{"formula": "Au2EuSi2(001) surface", "sg": "No. 139", "case": "outermost layer a half layer of Eu, subsurface Si", "xc": "r2SCAN", "directionally averaged tensile surface stress [N/m]": 0.3}
{"formula": "ZrFe2Zn20", "sg": "Fd-3m", "case": "(100) surface, ending in half a plane of Fe2Zn2 over Zn", "xc": "r2SCAN", "directionally averaged tensile surface stress [N/m]": 1.0}
{"formula": "Mo2LiSbO8(001) surface", "sg": "No. 15", "case": "outermost layer a half layer of LiO2, subsurface O", "xc": "r2SCAN", "directionally averaged tensile surface stress [N/m]": 0.0}
{"formula": "Cu2LuSi2(101) surface", "sg": "No. 139", "case": "outermost layer a half layer of Lu, subsurface Cu", "xc": "r2SCAN", "directionally averaged tensile surface stress [N/m]": 0.5}
{"formula": "Cr2FeS4(40-1) surface", "sg": "No. 12", "case": "outermost layer S, subsurface Cr", "xc": "r2SCAN", "directionally averaged tensile surface stress [N/m]": 1.5}
{"formula": "NbS2Cl2(010) surface", "sg": "No. 12", "case": "outermost layer 2 Cl, subsurface Nb", "xc": "r2SCAN+rVV10", "directionally averaged tensile surface stress [N/m]": 0.1}
{"formula": "Au3YSi2(001) surface", "sg": "No. 12", "case": "outermost layer Au, subsurface Au and Si", "xc": "r2SCAN", "directionally averaged tensile surface stress [N/m]": -0.6}
{"formula": "Au4Cr(121) surface", "sg": "No. 87", "case": "outermost layer Au4Cr, subsurface Au4Cr", "xc": "r2SCAN", "directionally averaged tensile surface stress [N/m]": 2.6}
{"formula": "NbS2(10-110) surface", "sg": "No. 166", "case": "outermost layer a half layer of S, subsurface Nb", "xc": "r2SCAN+rVV10", "directionally averaged tensile surface stress [N/m]": 0.0}
{"formula": "CuZn2GaTe4", "sg": "I-42m", "case": "(101) surface, ending in half a plane of Cu over Te", "xc": "r2SCAN+rVV10", "directionally averaged tensile surface stress [N/m]": 0.0}
{"formula": "La2CoGa6", "sg": "Fm-3m", "case": "(111) surface, ending in 3 Ga over La", "xc": "r2SCAN", "directionally averaged tensile surface stress [N/m]": 0.5}
{"formula": "Ni2Ge", "sg": "Pnma", "case": "(101) surface, ending in Ge over Ni and 2 Ni", "xc": "r2SCAN", "directionally averaged tensile surface stress [N/m]": 2.8}
{"formula": "Zn3PtLa(110) surface", "sg": "No. 63", "case": "outermost layer Zn, subsurface La", "xc": "r2SCAN", "directionally averaged tensile surface stress [N/m]": 1.3}
{"formula": "Ti8CN4", "sg": "R-3m", "case": "(10-11) surface, ending in half a plane of N over 4 Ti", "xc": "r2SCAN", "directionally averaged tensile surface stress [N/m]": 0.6}
{"formula": "Mn3FeCo4", "sg": "P4/mmm", "case": "(101) surface, ending in half a plane of Fe over Co", "xc": "r2SCAN", "directionally averaged tensile surface stress [N/m]": 1.3}
{"formula": "Pd2CeAs2(001) surface", "sg": "No. 139", "case": "outermost layer a half layer of Pd, subsurface As", "xc": "r2SCAN", "directionally averaged tensile surface stress [N/m]": 0.2}